First-principles data

compound	space group	system	theory	computed widest gap near the Fermi level [eV]	computed gap between filled and empty levels [eV]
SnGeSi₂O₈	#35	hydrogen-on-oxygen substitution (next to 1 Ge, 1 Si and 1 Sn), 6.25% H doping	rSCAN	2.350	0.000